Within r²SCAN, W9B4P4 (P-4m2) is found to have a net magnetic moment μ of 0.00 μB/atom.
ReO3-type CaZrF6 was studied in PBE, where its net magnetic moment μ equals 0.00 μB/atom.
RbLuHfO4 (P21/c) was studied in HSEsol, where its E_form equals -3.25 eV/atom.
Within HSE06, TaOCl2 (Pmmn) is found to have a calculated smallest direct gap of 1.90 eV.
Within r²SCAN+rVV10, BaInS2Cl (C2221) is found to have a mass density of 3.93 g/cm³ and a cohesive energy of 4.25 eV/atom.
SrCaMnP2 (Cc) was studied in r²SCAN, where its mass density equals 3.42 g/cm³, its energy above the convex hull of competing phases equals 95 meV/atom and its cohesive energy equals 3.85 eV/atom.
6H-CsMnF3 was studied in r²SCAN+U, where its volume equals 17.0 Å³ per atom.
RbYHgS3 (Cmcm) was studied in r²SCAN+rVV10, where its E_form equals -1.50 eV/atom.